DFT results

formula & case & functional & remark & charge state stable for all Fermi levels in the Si band gap [e] \\
\hline
regular Si-Si bond with added H and NH2 near the interface of SiO2 on Si(001) (model 2) & 1.9 Å into the Si from interface 1 & DFT (r2SCAN) & one site in one model; shallow levels aren't counted; a lower structure may be missing & 0.00 \\